DFT results

At the PW6B95-D3(BJ)//ωB97X-D3(BJ) level, the product complex of the gas-phase oxygen transfer CrO2Cl2 + CO → CrOCl2 + CO2 (singlet) (remark: not checked against measurements; spin-contaminated) shows an enthalpy change from the free reactants at 298 K of -199.3 kJ/mol.

According to DFT (r2SCAN), an ordered alloy with Y substituting for 1 of 8 Al atoms in aluminum nitride in P6₃mc, #186 (wurtzite structure, neutral Al7YN8 cell of symmetry P3m1, in tension along [0001], other stresses relaxed) (remark: not checked against measurements; earlier instabilities weren't tested) has an ideal strength in tension (first peak of the true stress vs. strain curve) of 30.1 GPa, an engineering strain corresponding to the ideal tensile strength of 12.5 % and a relative change in theoretical tensile strength σth vs. the pure host of -29.5 %.

According to transition-state theory on rev-vdW-DF2//r2SCAN+rVV10, the reaction Hf-N-H* + Ti(NMe2)4 → Hf-N-Ti(NMe2)3* + HNMe2 (next cycle's ligand exchange; following N-H* + HfCl4 → N-HfCl3* + HCl and then N-HfCl3* + NH3 → N-HfCl2(NH2)* + HCl and then N-HfCl2(NH2)* + NH3 → N-HfCl(NH2)2* + HCl and then N-HfCl(NH2)2* + NH3 → N-Hf(NH2)3* + HCl; the grafted Hf is bonded to one N and two NH2 of the surface) on β-Si₃N₄(0001) with mixed NH₂ (6.0 per nm²) and NH (6.0 per nm²) termination (1.50 nm² cell) (remark: r2SCAN+rVV10 missed its lab check on barriers) has a log10 of the rate constant in s⁻¹ from the adsorbed state at 100 °C of 4.3, a log10 of the rate constant in s⁻¹ from the adsorbed state at 200 °C of 5.8, a log10 of the rate constant in s⁻¹ from the adsorbed state at 300 °C of 6.8 and a log10 of the rate constant in s⁻¹ from the adsorbed state at 400 °C of 7.5.

According to r2SCAN+rVV10 on rev-vdW-DF2 geometries, an ordered monolayer of the phosphonic acid C11H25O4P (R-PO(OH)2 → RPO3H* + ½ H2, R = 11-hydroxyundecyl) on pristine Mo(110) (remark: not checked against measurements; a small difference, which magnifies errors) has a ΔE per added molecule (3.58 → 4.09 molecules/nm², ΔE < 0 favorable) of -5.0 eV and a ΔE per added molecule (4.09 → 4.77 molecules/nm², ΔE < 0 favorable) of -5.0 eV.